DFT results

[ωB97M-V//ωB97X-D3(BJ)] gaseous MoF5(OH), name: pentafluoro(hydroxo)molybdenum (remark: not checked against measurements): vertical ionization potential = 13.74 eV, IP_ad = 11.75 eV, electron affinity at the fixed neutral geometry = 3.21 eV, adiabatic electron affinity = 3.89 eV, VDE (anion) = 4.46 eV
[PBE0-D3(BJ)//ωB97X-D3(BJ)] gaseous PCl2(SMe), name: dichloro(methanethiolato)phosphine (remark: not checked against measurements): vertical ionization potential = 9.55 eV, IP_ad = 8.77 eV, adiabatic electron affinity = 1.23 eV, VDE (anion) = 3.03 eV
[ωB97M-V//ωB97X-D3(BJ)] gaseous SiF3(NH2), name: aminotrifluorosilane (remark: not checked against measurements): vertical ionization potential = 11.46 eV, IP_ad = 10.67 eV
[r2SCAN-D4//ωB97X-D3(BJ)] gaseous Ir(Me-amd), name: (N,N'-dimethylacetamidinato)iridium (remark: not checked against measurements): vertical ionization potential = 6.01 eV, IP_ad = 5.90 eV, electron affinity at the fixed neutral geometry = 0.40 eV, AEA with rearrangement upon electron attachment = 0.90 eV, vertical detachment energy of the isomerized anion = 1.33 eV
[PBE0-D3(BJ)//ωB97X-D3(BJ)] gaseous MoCl5(OMe2), name: pentachloro(dimethyl ether)molybdenum (remark: not checked against measurements): vertical ionization potential = 8.72 eV, IP_ad = 8.59 eV, electron affinity at the fixed neutral geometry = 3.51 eV, adiabatic electron affinity = 3.82 eV, VDE (anion) = 3.97 eV
[ωB97M-V//ωB97X-D3(BJ)] gaseous PHMe, name: hydrido(methyl)phosphorus (remark: not checked against measurements): vertical ionization potential = 8.71 eV, IP_ad = 8.55 eV, electron affinity at the fixed neutral geometry = 0.80 eV, adiabatic electron affinity = 0.87 eV, VDE (anion) = 0.88 eV
[B2GP-PLYP-D3(BJ)//ωB97X-D3(BJ)] gaseous Ru(EtCp)(CO), name: carbonyl(ethylcyclopentadienyl)ruthenium (remark: not checked against measurements): vertical ionization potential = 6.34 eV, IP_ad = 6.17 eV, electron affinity at the fixed neutral geometry = 1.07 eV, adiabatic electron affinity = 1.35 eV
[r2SCAN-D4//ωB97X-D3(BJ)] gaseous InCl3(NCMe), name: (acetonitrile)trichloroindium (remark: not checked against measurements): vertical ionization potential = 9.94 eV, IP_ad = 9.57 eV, adiabatic EA (anion relaxes to weakly associated fragments) = 2.09 eV, vertical photodetachment energy of the anion (loosely associated fragments) = 3.99 eV